DFT results

We ran HSE06 on Ir_{Si} in α-quartz SiO₂ (#154) (spin-polarized, total moment 1 μB at charge state +2 and 0 μB at charge state +1) (remark: such values missed their lab check) and found that its emission width at 0 K (electron capture at charge +2) is 0.55 eV.